Compound, System, Theory, Remark, Initial-state O 1s core-level binding energy shift relative to the O average in the defect-free film [eV], Initial-state ΔBE(O 1s) vs. the same atom without the defect [eV]
a-InGaZnO₄ (cooling rate 270 K/ps), "O atom (bonded to 1 In, 2 Ga and 1 Zn; to 1 In and 2 Ga without the defect; 2.51 Å from the defect) at interstitial H (charge -1; as H on metal; nearest metals Ga at 1.6 Å, Ga at 2.2 Å, In at 2.2 Å, Ga at 2.8 Å and Zn at 3.0 Å)", DFT (r2SCAN), "not checked against measurements; a learned potential made the glass; usually not the lowest form at this charge; without the cell's charged background, about 0.2 eV higher per unit of positive charge; with the core hole its sign may differ", -0.21, -0.24